First-principles data

We ran an optimally tuned hybrid with spin-orbit coupling on CuZnAlTe3 in Cm and found that its calculated electronic band gap is 1.96 eV.
When triclinic Sb4Cl13F7 in P1, #1 is calculated with HSE06, the calculated electronic band gap is 3.23 eV.
We ran DD-RSH-CAM with spin-orbit coupling on orthorhombic InGa2N3 in Cmc21, #36 and found that its calculated electronic band gap is 2.42 eV.
We ran HSE06 on monoclinic Ca2Zr3O8 in C2/m, #12 and found that its calculated electronic band gap is 5.46 eV.